First-principles data

At the DFT-PBEsol level, AuAgCo4Zr6 (I4/mmm, No. 139) shows a ΔH_mix relative to Zr3Co2Au (P4/mmm) and Zr3Co2Ag (P4/mmm) of -4.418 meV/atom.